Calculated properties

r²SCAN+rVV10 predicts that Janus SnSeS has a Sn RMS displacement per axis at 0 K of 0.039 angstrom, a Se RMS displacement per axis at 0 K of 0.043 angstrom and a S RMS displacement per axis at 0 K of 0.052 angstrom.